| Formula | Symmetry | System | Functional | Result |
|---|---|---|---|---|
| Ag2SnTeSe2 | Cmc21 | - | r2SCAN+rVV10 | calculated band gap 0.2 eV |
| tetragonal barium molybdate | - | gap: HSE06, wavelength: 589, thickness: 500 | r2SCAN+U with independent particles and HSE06's gap, at 589 nm | refractive index at 589 nm, if that lies below the direct gap 1.98; birefringence at 589 nm, if that lies below the direct gap 0.032 |